We ran PBEsol on r2SCAN geometries on dissolved Fe in HfB2 in P6/mmm (rich limits set by the pure elements or spontaneous vacancies, ignoring other compounds) (remark: the same calculation in r2SCAN missed its lab check; may not be converged with the cell's size; this route is in doubt) and found that its equilibrium activation energy Q for diffusion via Hf vacancies in the Hf-rich limit, measured from its lowest-energy site is 11.92 eV and its equilibrium activation energy Q for diffusion via Hf vacancies in the B-rich limit, measured from its lowest-energy site is 7.02 eV.